| Compound | Space group | Case | Functional | Remark | Result |
|---|---|---|---|---|---|
| hydroxylated monoclinic HfO2(001), with 7.6 bridging OH per nm² | - | reaction O-H* + O-TiCl3* → (O)2TiCl2* + HCl (later ligand exchange; following O-H* + TiCl4 → O-TiCl3* + HCl; the grafted Ti is bonded to two O and one OH of the surface), 1.06 nm² cell | RPBE//r2SCAN+rVV10 | r2SCAN+rVV10 missed its lab check on barriers; no saddle was found | activation energy E$_a$ 1.34 eV |
| N$_2$H$_4$ on Cp-precovered Rh(111) (1.9 Cp/nm²) | - | 1.57 nm² cell | RPBE//rev-vdW-DF2 | the same calculation in rev-vdW-DF2 missed its lab check on clean surfaces; the clean surface's cell may differ in width | shift in adsorption energy vs. the clean surface (positive if weaker) 0.21 eV |
| amorphous Si$_3$N$_4$ substrate covered with NH$_2$ at 4.3 per nm² and NH at 4.3 per nm² | - | etch step (*N)2SiF2 + HCl(g) → (*N)SiClF2 + *NH (HCl breaking the Si-N back bond; once the site has reacted with 1 HF), at the Si that starts bonded to F at 1.59, F at 1.60, N at 1.71 and N at 1.73 Å, whose 1.71 Å bond breaks, 1.16 nm² cell | r2SCAN+rVV10 | a proton is already shared or passed in the adsorbed state; one patch of a glass that a learned potential made; one site of one small amorphous model; the surface is metastable, as it has a lower form | ΔZPE_ads (before reaction) 0.15 eV |
| SiCl$_3$F on the Ni/Si-terminated NiSi(010) surface (b < a < c setting) | - | - | rev-vdW-DF2 | this method missed its lab check | energy of adsorption (negative = exothermic) -0.38 eV; E$_f$ (vs. HF(g), SiH$_4$(g), HCl(g), H$_2$(g)) -4.01 eV |
| a Si dangling bond (backed by three N) with added OH near the interface of Si3N4 on the polar faces of Al0.25Ga0.75N | - | 1.0 Å into the amorphous Si3N4 from interface 2, the N face, (000-1), of Al0.25Ga0.75N against Si3N4 | HSE06 | one site in one model | net spin magnetic moment in charge state 0 0.00 μ_B |
| reaction Cu(Me-amd)* → Cu(CH3NC(CH3)NCH2)* + H* on Al-terminated θ-CuAl2(001) precovered with 2.2 Me-amd per nm² | - | 1.83 nm² cell, Me-amd: N,N'-dimethylacetamidinate | RPBE//rev-vdW-DF2 | the layer has a lower arrangement that the search missed; the surface itself rearranges; the layer rearranges into a higher form than its reference, and a lower one may exist; the clean surface was searched harder than the layer; the clean surface's cell may differ in width | change in transition-state energy from the clean surface, with both energies relative to the gas 1.67 eV |
| amorphous In-Ga-Zn-O (In:Ga:Zn = 2:3:1) | - | O atom (bonded to 2 Ga and 1 Zn; 2.88 Å from the defect) at an O vacancy (charge +2; the missing O was bonded to 1 In and 2 Ga; nearest metals In at 1.9 Å, Ga at 2.5 Å, Ga at 2.6 Å, Ga at 3.0 Å and Ga at 3.3 Å) | r2SCAN | not checked against measurements; a learned potential made the glass; without the cell's charged background, about 0.2 eV higher per unit of positive charge; with the core hole its sign may differ | O 1s binding energy shift in the initial-state approximation, relative to the O mean in the pristine film 0.02 eV; ΔE$_B$(O 1s, initial state) with respect to the same site in the defect-free cell 0.06 eV |
| GaN:Zr (P63mc, [Zr] = 1.2×10²¹ cm⁻³, 2.78% of Ga sites) | - | periodic array of neutral dopants, at the undoped r2SCAN lattice, no spin-orbit coupling | TASK on r2SCAN geometries | the same calculation in HSE06 missed its lab check | calculated shift in band-gap energy when the undoped host is given as many electrons, balanced by a uniform positive background charge -0.045 eV; absorption-edge upshift ΔE (undoped host + jellium, same electron concentration n) 1.480 eV; m*$_e$,opt of the undoped host at matched carrier density with jellium compensation 0.444 m_e; unscreened Drude plasma energy with the dopants replaced by jellium at the same free-electron density 1.95 eV |
| gaseous SiH2(iPr) | - | name: dihydrido(isopropyl)silicon | binary-encounter-Bethe (BEB) theory on G0W0 levels//ωB97X-D3(BJ) | not checked against measurements | ⟨σ$_{ion}$ v⟩ for Maxwellian electrons at kT_e = 2 eV 4.7e-16 m³/s; ⟨σ$_{ion}$ v⟩ for Maxwellian electrons at kT_e = 3 eV 3.3e-15 m³/s; ⟨σ$_{ion}$ v⟩ for Maxwellian electrons at kT_e = 5 eV 2e-14 m³/s; ⟨σ$_{ion}$ v⟩ for Maxwellian electrons at kT_e = 10 eV 1e-13 m³/s |
| the first transition state in the aqueous cleavage of the Ga-P bond of Ga(OH)2(H2O)-PH2 (a cluster model of GaP) by H3PO4 | - | 2 further explicit waters, etchant at 1 mol/L, a path on which the metal first binds the new group; at this point: Ga-O forms | ωB97M-V/SMD//B3LYP-D4 | - | Wiberg bond index of the Ga–P bond to the leaving group 0.99; IAO net charge q(Ga) of the central atom 1.08 e; IAO-derived partial atomic charge on the P being displaced -0.17 e; Wiberg index for the partially formed Ga-O bond 0.11 |
| fluorinated monoclinic HfO2(-111), with 18.3 F per nm² | - | reaction Hf(N2H4)* + 4 F* → Hf vacancy + HfF4(N2H4)(g) at a top Hf atom (originally bonded to 6 F; already out on the surface, 6.3 Å from its lattice site), in a rebuilt form of the surface, 1.31 nm² cell | RPBE//r2SCAN+rVV10 | not checked against measurements; the surface has many rebuilt forms, and lower ones may exist; the surface is metastable, as it has a lower form | desorption energy of the etching product 0.08 eV |
| (CH$_3$)$_3$CNH$_2$(ads) → CH$_3$C(CH$_2$)(CH$_3$)NH$_2$(ads) + H(ads) on Ir(111) at a PF$_3$ precoverage of 2.9 nm⁻² | - | 1.03 nm² cell | harmonic transition-state theory on optB88-vdW//rev-vdW-DF2 | the same calculation in rev-vdW-DF2 missed its lab check on clean surfaces' barriers; any barrier to entering the layer is left out; may be too fast, as any rise to the separated fragments isn't counted | log10 γ (reaction probability per gas-phase collision with the surface, no blocking by the layer, 300 °C) 0.0 |
| anatase TiO$_2$ | I4$_1$/amd, No. 141 | point defect N$_{O}$, net spin 1 μB at charge +6 and 0 μB at charge +5, in a metastable form at charge +5 | HISS | it has rearranged away from the named sites; one charge is never the lowest (negative U); an unsure charge correction; the host also self-traps holes; such values missed their lab check | vertical emission energy for radiative capture of a hole by the defect in charge state +5 0.42 eV; Franck-Condon photoionization energy for hole release from charge +6 4.30 eV |
| amorphous In2O3 | - | In atom (with a share of the trapped electrons; neighbours O at 2.14, 2.20, 2.20, 2.28 and 2.30 Å; nearest metal In at 3.14 Å; 2.22 Å from the defect) at an O vacancy (charge 0; the missing O was bonded to 4 In; nearest metals In at 2.0 Å, In at 2.2 Å, In at 2.5 Å, In at 2.5 Å and In at 3.4 Å) | LAK ΔSCF on r2SCAN geometries | not checked against measurements; a learned potential made the glass; it may ionize in a larger cell | E$_B$(In 3d) − ⟨E$_B$(In 3d, defect-free film)⟩ -0.55 eV |
| amorphous In-Ga-Zn-O (In:Ga:Zn = 1:1:2) | - | Ga atom (with a share of the trapped electrons; neighbours O at 1.94, 1.98 and 2.00 Å; nearest metal Zn at 2.49 Å; 4.29 Å from the defect) at interstitial H (charge -1; as a hydroxyl; nearest metals Zn at 2.4 Å, Zn at 2.5 Å, Zn at 2.6 Å, Zn at 2.7 Å and In at 2.8 Å) | HSE06 on r2SCAN geometries | such values missed their lab check; a learned potential made the glass; it may ionize in a larger cell; metals trap two of the electrons, and in HSE06 such forms are almost never as stable as charge +1 | nuclear quadrupole coupling constant C_Q of ⁷¹Ga -25.3 MHz; quadrupolar asymmetry parameter η$_Q$ 0.05 |
| Ta | Im-3m | N trapped at a vacancy, N next to 6 Ta | r2SCAN | - | partial charge on nitrogen from Bader analysis -1.77 e; V$_{Bader}$(N) 9.6 Å³ |
| the reaction Si2H6* → SiH3SiH2* + H* on Si-terminated NbSi2(10-12) precovered with 9.1 Cl per nm² | - | 1.53 nm² cell | rev-vdW-DF2 | this method missed its lab check on clean surfaces' barriers; the surface itself rearranges; the layer rearranges into a lower form than its reference; the layer rearranges into a higher form than its reference, and a lower one may exist; an adsorbed state may be short-lived; the layer has a lower arrangement that the search missed; counts from the reactant's rearranged layer; the top may be too high, as its layer is in a higher form than the reactant's; the search may have missed a lower arrangement of the layer; may include a further rebuilding of the surface; the barrier may be far too high, as the top wasn't joined to the reactant; getting through the layer probably has a higher barrier; no saddle, as the path falls straight to the products | ΔE from the separately adsorbed products to the top of the proposed path 0.92 eV |
| amorphous In-Ga-Zn oxide (In:Ga:Zn = 2:1:1) | - | O atom (neighbours Ga at 1.93 Å (which has 4 O), Zn at 1.95 Å (4 O), In at 2.14 Å (6 O); 2.53 Å from the defect) at an O vacancy holding one H (charge -1; as H on metal; the missing O was bonded to 1 In, 1 Ga and 1 Zn; nearest metals Zn at 1.5 Å, Ga at 1.8 Å, In at 2.0 Å, Ga at 2.7 Å and Zn at 3.5 Å) | LAK ΔSCF on r2SCAN geometries | not checked against measurements; a learned potential made the glass; the structure isn't a minimum in HSE06; it may ionize in a larger cell; metals trap two of the electrons, and in HSE06 such forms are almost never as stable as charge +1; without the cell's charged background, about 0.2 eV higher per unit of positive charge | E$_B$(O 1s) − ⟨E$_B$(O 1s, defect-free film)⟩ -0.66 eV |
| bilayer of ZrSSe (Se-Zr-S from the bottom) on ZrSSe (S-Zr-Se from the bottom) sliding from AbC AcB to AbC BaC stacking | - | sites lettered from the bottom, anions in capitals | optB86b-vdW | the same calculation in r2SCAN+rVV10 missed its lab check; sensitive to the choice of valence shells | shear soliton width (Frenkel-Kontorova model) 4.22 nm |
| Fe(110) carrying one adatom | - | reaction Fe* + 2 HCl(g) + NH3(g) → FeCl2(NH3)(g) + H2(g) at the added Fe atom (originally bonded to 4 Fe), 1.44 nm² cell | rev-vdW-DF2//r2SCAN+rVV10 | not checked against measurements | net reaction energy per atom removed -0.99 eV |
| O dangling bond (backed by one Si) with added H near the interface of SiO2 on 3C-SiC(001) | - | 3.6 Å into the amorphous SiO2 from interface 1 | r2SCAN | one site in one model; its depth differs with its charge; a lower structure may be missing; the same calculation in HSE06 missed its lab check | binding energy (positive if bound) relative to a free H atom (Fermi level at mid-gap of 3C-SiC) 5.46 eV; binding energy (positive if bound) relative to a free H atom (Fermi level at the CBM of 3C-SiC) 4.60 eV |
| tetragonal perovskite PbTiO$_3$ | - | point defect Au$_{i}$ | r2SCAN with HSE06 band edges | a further charge may be stable; a lower state may be missing | maximum stable charge state 3 e; q$_{min}$ (lowest stable charge state) 1 e |
| perovskite cell of 8 SrHfO$_3$ units with 1 of its hafnium atoms replaced by carbon | - | stress-free, space group P1, pseudocubic axes a ≤ b ≤ c, single domain at 0 K and fixed strain | LDA | the same calculation in r2SCAN+rVV10 missed its lab check | minimum principal static relative permittivity 21.6; second-largest eigenvalue of the total (electronic + ionic) dielectric tensor 21.8; maximum static dielectric eigenvalue ε$_{max}$ 26.7 |
| gaseous SiCpF2 | - | name: (cyclopentadienyl)difluorosilicon | binary-encounter-Bethe (BEB) theory on G0W0 levels//ωB97X-D3(BJ) | not checked against measurements | peak position of the electron-impact ionization cross section 80 eV |